Calculated properties

trigonal ordered TiS₁.₅Te₀.₅ (space group No. 156) (under biaxial strain of +2% in the (0001) plane, other dimensions fixed) was studied in DFT (LDA), where its DOS within ~0.2 eV of E_F equals 0.654 states/eV per atom. Within DFT-PBEsol, Ba2FeNbO6 (space group P4/mmm) (remark: not the ground state) is found to have a DOS within ~0.2 eV of E_F of 0.262 states/eV per atom, a spin polarisation in the vicinity of the Fermi level of -41.13 % and a max. atomic spin moment m_s of 3.254 Bohr magnetons. Within DFT-PBE, tetragonal PtNiGe (space group No. 119) is found to have a DOS within ~0.2 eV of E_F of 0.327 states/eV per atom and a mean Fermi speed of 8.228 10⁵ m/s. Within DFT (r2SCAN), trigonal Al₂NAs (space group No. 156) is found to have a DOS within ~0.2 eV of E_F of 0.081 states/eV per atom. fcc In was studied in DFT (r2SCAN), where its DOS within ~0.2 eV of E_F equals 0.428 states/eV per atom, its mean Fermi speed equals 15.20 10⁵ m/s, its elastic stiffness constant C11 equals 41.62 GPa, its elastic stiffness constant C12 equals 43.57 GPa and its elastic stiffness constant C44 equals 6.75 GPa. Within DFT-PBEsol, A15 Mo₃Ga (at 4.5 GPa) is found to have a DOS within ~0.2 eV of E_F of 0.434 states/eV per atom. A nanosheet of VSSe (biaxially strained in plane by +1%) was studied in DFT-PBEsol, where its DOS within ~0.2 eV of E_F equals 0.664 states/eV per atom, its spin polarisation in the vicinity of the Fermi level equals -6.60 %, its max. atomic spin moment m_s equals 0.334 Bohr magnetons, its E_strain equals 1.774 meV atom⁻¹ and its average in-plane stress (tensile positive) equals 0.996 N/m. Within DFT-PBE, orthorhombic ordered Ta₁.₅Nb₁.₅Si₂ (space group No. 38) (-1.6% equibiaxial strain in (001)) is found to have a DOS within ~0.2 eV of E_F of 0.625 states/eV per atom, an E_strain of 9.933 meV atom⁻¹ and a half-trace of the in-plane stress tensor (compression negative) of -6.265 GPa. Within WC, cubic LiCaHgAl (space group No. 216) is found to have a DOS within ~0.2 eV of E_F of 0.183 states/eV per atom and a mean Fermi speed of 4.977 10⁵ m/s. orthorhombic TaVN₂ (space group No. 25) was studied in DFT-PBEsol (remark: doubtful), where its DOS within ~0.2 eV of E_F equals 0.096 states/eV per atom. monoclinic TaPtS₂Se₂ (space group No. 12) was studied in PBE+D3(BJ), where its DOS within ~0.2 eV of E_F equals 0.586 states/eV per atom. Within PW91, face-centered cubic Rh is found to have a DOS within ~0.2 eV of E_F of 1.396 states/eV per atom and a mean Fermi speed of 5.793 10⁵ m/s.